Simulation summary

HSEsol run on tetragonal NiCuAl2 (#119) finished: volume per atom = 12.3 Å³ per atom
SevenNet-0 (machine-learned potential) run on chalcopyrite MgGeP2, +1% (100) biaxial strain finished: volume per atom = 22.8 Å³ per atom
DFT-r2SCAN run on tetragonal ordered Hg0.2Zn0.8Te0.8S0.2 (#82) finished: volume per atom = 27.6 Å³ per atom
SevenNet-l3i5 (machine-learned potential) run on Rh2AgIn3 (P4/mmm) finished: volume per atom = 18.5 Å³ per atom